Calculated properties

## wurtzite AlN (P63mc), Pt on Al's site, charge 0, spin 3/2, about C3v symmetry, nucleus: Al with 4 N at 1.88 to 1.89 Å, 3.14 Å from the atom with the most spin, mean of 3 alike
r2SCAN on HSE06 geometries results
remark: the isotropic part lacks core polarization
a_iso(²⁷Al): -0.05 MHz
²⁷Al dipolar hyperfine coupling b (A∥ = a_iso + 2b): 0.47 MHz